Crystal & Symmetry & Case & Theory & Remark & Result \\
\hline
reaction RuCp2(g) → Ru(s) + 5 C2H2(g) & - & - & optB88-vdW//rev-vdW-DF2 & this method missed its lab check, putting depositions too far uphill & electronic energy change of the reaction, ΔE 10.19 eV; reaction Gibbs energy at 200 °C with all gaseous species at partial pressures of 1 bar 6.36 eV; reaction Gibbs energy at 300 °C with all gaseous species at partial pressures of 1 bar 5.65 eV; reaction Gibbs energy at 400 °C with all gaseous species at partial pressures of 1 bar 4.94 eV \\
non-crystalline In–Ga–Zn oxide with [In]:[Ga]:[Zn] = 2:1:2 & - & O atom (bonded to 1 In, 1 Ga and 2 Zn; 2.49 Å from the defect) at an O vacancy (charge 0; the missing O was bonded to 2 In and 2 Ga; nearest metals In at 1.9 Å, Ga at 2.1 Å, Ga at 2.2 Å, In at 2.4 Å and Zn at 2.9 Å) & HSE06 on r2SCAN geometries & such values missed their lab check; a learned potential made the glass; it may ionize in a larger cell; the sign means little, as η is near 1 & ¹⁷O C_Q 2.49 MHz \\
Ta & Im$\bar{3}$m & Br$_{\mathrm{i}}$ center, p(Br$_{2}$) = 1 bar, compound formation neglected & r2SCAN+rVV10 on rescaled r2SCAN geometries & not checked against measurements & log10 of the equilibrium concentration of dissolved Br in atoms per host atom at 100 °C -53.6; log10 of the equilibrium concentration of dissolved Br in atoms per host atom at 400 °C -31.8; log10 of the equilibrium concentration of dissolved Br in atoms per host atom at 800 °C -21.6 \\
bare CoSi2(111), ending in a Si-Co-Si trilayer & - & ordered monolayer of the thiol C4H10S (R-SH → RS* + ½ H2, R = butyl), 2-molecule cell, 4.1 molecules/nm² & optB88-vdW on rev-vdW-DF2 geometries & not checked against measurements & energy change per molecule on reaction of the gas with the uncoated surface (negative if energy is released) -1.59 eV \\
α-phase Ga$_{2}$O$_{3}$ (space group R-3c) with 3.12% of the Ga atoms replaced by Mo (1.3×10²¹ cm⁻³) & - & regularly spaced neutral dopants, constrained to the pristine r2SCAN cell, no SO coupling & HSE06 on r2SCAN geometries & not checked against measurements & first moment of the majority-spin Mo d-derived conduction-band level, measured from the VBM 8.12 eV; E$_{min}$(Mo d, majority spin, CB) − E$_{VBM}$ 8.03 eV; E$_{top}$(majority-spin Mo d, CB) − E$_{VBM}$ 8.20 eV; electron filling of the spin-majority Mo d-derived level in the conduction band 0.0 %; Mo weight of the majority-spin Mo d level in the conduction band 34 % \\
scission of the Si-N bond of Si(OH)$_{3}$-NH$_{2}$ (a Si3N4 model cluster) by HF$_{2}$⁻ in aqueous solution & - & +1 explicit H2O, [etchant] = 1 M, associative route & ωB97M-V/C-PCM//B3LYP-D4 & this method missed its lab check; with so few waters the separated reactants lie too high, so the etchant seems too reactive & free energy of the product complex with respect to the isolated reactants at 25 °C -44.7 kJ mol⁻¹ \\
amorphous SiO$_{2}$ with a surface OH density of 4.1 nm⁻² & - & band of the Si-C stretch of CH2 bonded to C and Si (mixed with the skeletal bend at Si bonded to C, two Cl and O; symmetric Si-O stretch of O bonded to two Si; one mode per cell) at the reacting site after the step O-H* + Si(nPr)Cl3 → O-Si(nPr)Cl2* + HCl, lateral cell size 1.5 nm² & r2SCAN+rVV10 & not checked against measurements; one small patch, and a learned potential made the glass; the product may have lower forms & I$_{IR}$ per cell (E ⊥ surface) 2.8 km/mol \\
intermediate of the gas-phase protolysis Ru(CH3)Cp(CO)2 + CH3CH2OH → Ru(CH3CH2O)Cp(CO)2 + CH4 & - & singlet, in which the incoming O or N is bound to a CO's carbon, off the path & ωB97M-V//ωB97X-D3(BJ) & not checked against measurements & enthalpy at 298 K with respect to the infinitely separated reactants 43.4 kJ mol⁻¹ \\
amorphous In-Zn oxide (In:Zn = 1:3) & - & O atom (bonded to 2 In and 2 Zn; 3.28 Å from the defect) at an O vacancy with one H 2.2 Å away (charge -1; as H on metal; the missing O was bonded to 1 In and 3 Zn; the metals nearest to the vacant site are Zn at 1.6 Å, In at 1.9 Å, Zn at 2.1 Å, Zn at 2.2 Å and Zn at 3.2 Å) & HSE06 on r2SCAN geometries & such values missed their lab check; a learned potential made the glass; the structure isn't a minimum in HSE06; it may ionize in a larger cell; metals trap two of the electrons, and in HSE06 such forms are almost never as stable as charge +1 & ¹⁷O C_Q 2.51 MHz \\
slab model of the monoclinic Hf$_{0.5}$Zr$_{0.5}$O$_{2}$ ($\bar{1}$11) surface (P21/c, free-standing, 6 cation layers) & - & Hf and Zr in alternate planes, with 2 H2O taken up on each face, doped with 1 Ti for Hf per 44 Å² cell, dopants in the outermost cation layer at the face with the higher vacuum level before doping & LDA on r2SCAN+rVV10 geometries & not checked against measurements & E$_{sol}$ (from rutile TiO$_{2}$, releasing m-HfO$_{2}$) 0.191 eV per Ti \\
gaseous SiH(NMe2)3 & - & name: tris(dimethylamino)silane (3DMAS) & binary-encounter-Bethe (BEB) theory on G0W0 levels//ωB97X-D3(BJ) & not checked against measurements & σ$_{ion}$ (total, electron impact, 70 eV) 29.7 Å²; σ$_{ion}$ (total, electron impact, 100 eV) 28.7 Å²; σ$_{ion}$ (total, electron impact, 200 eV) 22.6 Å²; σ$_{ion}$ (total, electron impact, 500 eV) 13.1 Å²; σ$_{ion}$ (total, electron impact, 1000 eV) 7.93 Å² \\
monolayer of SnS-type Ge$_{2}$STe whose upper sublayer holds Ge and S and whose lower sublayer holds Ge and Te & - & optimized after seeding polar displacements & LDA & not checked against measurements; another form is lower than the polar one & lattice parameter in the armchair direction 4.189 Å; zigzag-direction cell parameter 3.932 Å; thickness from atomic positions (z$_{max}$ − z$_{min}$) 2.68 Å; armchair-axis polar displacement δ of the metal atoms 0.336 Å; electrostatic potential jump across the slab, top minus bottom vacuum -0.098 V \\
Si₂Ge≡Ge• centre near the SiO$_{2}$/relaxed Si$_{0.5}$Ge$_{0.5}$(001) interface & - & 0.9 Å into the Si0.5Ge0.5 from interface 1, total charge 0, reaction: Ge-H + H′2 → Ge-H′ + HH′ & r2SCAN + harmonic transition-state theory & one path at one site in one model; HSE06 and r2SCAN have different tops; only H's modes are counted; no tunnelling; the same calculation in HSE06 missed its lab check & deuterium kinetic isotope effect (k$_{H}$/k$_{D}$) on the forward rate constant at 125 °C 2.0; deuterium kinetic isotope effect (k$_{H}$/k$_{D}$) on the forward rate constant at 400 °C 1.8; hydrogen-to-deuterium isotope effect on the backward reaction rate at 125 °C 2.0; hydrogen-to-deuterium isotope effect on the backward reaction rate at 400 °C 1.8 \\
non-crystalline In-Ga oxide of metal composition In:Ga = 1:2 & - & Ga atom (bonded to 5 O at 1.86 to 1.96 Å), pristine structure from quench run 8 & LAK on r2SCAN geometries & such values missed their lab check; a learned potential made the glass & C_Q(⁷¹Ga) 16.8 MHz \\
F_O defect in a-In-Ga-Zn-O with a cation ratio of In:Ga:Zn = 1:3:2 & - & oxygen position formerly bound to one gallium (1.85 Å) and two indium atoms (2.09, 2.09 Å) & HISS & a learned potential made the glass; not checked against measurements; one site in one model & Fermi level, counted upwards from the conduction band minimum, at which the ion takes two electrons and parts into a neutral O vacancy and a distant ion (charge +1) -0.01 eV \\
reaction Rh(EtCp)(chd)* → Rh(EtCp)* + chd* on Rh(211) precovered with 1.1 (EtCp) per nm² & - & 1.78 nm² cell, chd: 1,3-cyclohexadiene & harmonic transition-state theory on optB88-vdW//rev-vdW-DF2 & the same calculation in rev-vdW-DF2 missed its lab check on clean surfaces' barriers; DFT didn't follow the whole path; may be too fast, as any rise to the separated fragments isn't counted & base-10 logarithm of the reaction probability per incident gas molecule at 300 °C, if not blocked by the layer 0.0 \\